DFT results

DFT-HSE06 run on tetragonal La2FeRuAl6 (P4/mmm), 2/2 SL finished: calculated band gap E_g = 0.00 eV
evGW@r²SCAN run on SnGeSe4 (I-4), 1 + 1 superlattice finished: calculated band gap E_g = 2.90 eV
r²SCAN-L run on tetragonal Nb4Cr2IrRh (P4/mmm), 2/2 SL finished: density of states within about 0.4 eV of the Fermi energy = 0.791 states/eV per atom
DFT-HSE06 run on trigonal CrMoAs4 (P-3m1), 2/2 SL finished: calculated band gap E_g = 0.00 eV
DFT-r2SCAN run on tetragonal SrRhNiSb2 (P4/nmm) finished: lattice constant a = 4.523 Å, unit-cell edge length c = 10.36 Å, mass density = 7.720 g/cm^3, mean nearest-neighbor separation = 2.749 Å, average bond length from Sb to its 4 closest atoms = 2.604 Å
TM run on LaYNi2Au (Amm2), 1 + 1 superlattice (remark: doubtful: it includes the strain energy of another functional's geometry) finished: enthalpy of formation = -0.45 eV per atom
DFT-PBEsol run on tetragonal SrAgIn2Sn (I4mm) finished: density of states within about 0.4 eV of the Fermi energy = 0.257 states/eV per atom
WC run on rhombohedral Sc2GeTe (R-3m) finished: density of states within about 0.4 eV of the Fermi energy = 0.237 states/eV per atom
BEEF-vdW run on fluorite-type CuAl2 finished: density of states within about 0.4 eV of the Fermi energy = 0.290 states/eV per atom
DFT-PBEsol run on tetragonal HfMn2Co2Zn (P-4m2), 2/2 SL finished: volume per atom = 12.5 A^3/atom
DFT-r2SCAN run on A15 Ti3Pd finished: volume per atom = 16.0 A^3/atom
DFT-r2SCAN run on rhombohedral Pb4SSeTe2 (R-3m) finished: lattice constant a = 4.459 Å, unit-cell edge length c = 43.62 Å, mass density = 7.928 g/cm^3, mean nearest-neighbor separation = 3.110 Å, average bond length from Pb to its 6 closest atoms = 3.154 Å
PBEsol+DMFT run on hexagonal Ti3Al (P63/mmc) finished: largest local d moment surviving at long times in the paramagnet = 0.162 μ_B, max. d-shell μ_inst = 1.671 μ_B, quasiparticle mass enhancement = 1.229
HSE06+BSE run on MgSiO3 post-perovskite (Cmcm) finished: real part of the complex refractive index at 589 nm with excitonic effects = 1.848 [measured: MgSiO3 (clinoenstatite, P21/c): refractive index = 1.66 (at 589 nm)]
DFT-HSE06 run on rhombohedral Cs2LuScTe4 (R-3m), 1/1 SL finished: mass density = 5.546 g/cm^3, mean nearest-neighbor separation = 3.211 Å, lattice constant a = 4.415 Å, unit-cell edge length c = 52.99 Å, average bond length from Lu to its 6 closest atoms = 3.054 Å, average bond length from Sc to its 6 closest atoms = 2.988 Å
DFT-r2SCAN run on hexagonal Ti4Sn2CP (P-6m2), 2/2 SL finished: enthalpy of formation = -0.79 eV per atom